Simulation summary

Ru_Cu substitution at the (112)[1-10] STGB in θ-CuAl2, solute coverage of 1.21 nm⁻²; r2SCAN meta-GGA (remark: may include another fault beside the boundary; a lower structure may exist); minimum Ru-Al distance: 2.47 Å; minimum Ru-Cu distance: 2.61 Å; extra boundary-normal displacement of the grains compared with the clean boundary (positive = expansion): 0.02 Å